{"formula": "peroxide center from intrinsic hole trapping (q = +2) in InGaZnO4 quenched to the amorphous state at 270 K/ps", "case": "charge +2, as a peroxide ion, with O bonded to Zn at 1.99 Å, In at 2.19 Å, Zn at 2.21 Å, and O bonded to Ga at 1.86 Å, Zn at 1.96 Å", "xc": "r2SCAN", "remark": "a learned potential made the glass; the holes would rather be in the valence band", "O-O bond length [Å]": 1.507, "highest harmonic wavenumber of the defect's atoms, with the host held [cm-1]": 845, "mean Bader charge of that O [e]": -0.71}